tetragonal AgLiCdSiS₄ [I4̄] by Hartree-Fock -> bulk modulus 44 GPa
MgGa2S2Te2 [C2] by r2SCAN -> volume 27.3 Å³ per atom
orthorhombic Mg₂SO [Cmmm] by r²SCAN+D3(BJ) -> mean electronic relative permittivity 3.424, long-wavelength refractive index (mean over directions) 1.850
indium monoantimonide by HSE06 -> computed smallest direct gap 0.334 eV [measured: band gap 0.18 eV (sphalerite, at Γ)]
monoclinic B₂Al₂NP₃ [C2] by LDA -> volume 12.9 Å³ per atom
stannite AZTS, +1.5% biaxial strain in the (001) plane by PET-OMAD-S (machine-learned potential) (remark: without LO-TO splitting) -> top optical phonon 319 cm⁻¹
orthorhombic Mg₄ZnO₅ [Immm], -1% biaxial strain in the (010) plane by r2SCAN -> energy relative to the unstrained cell 2.185 meV/atom, mean in-plane stress, positive in tension -3.605 GPa
orthorhombic diniobium pentoxide [Pmmn] by r2SCAN (remark: without LO-TO splitting) -> top optical phonon 977 cm⁻¹ [measured: Nb2O5 (H, P2/m): highest zone-centre phonon 995 cm⁻¹ (298 K)]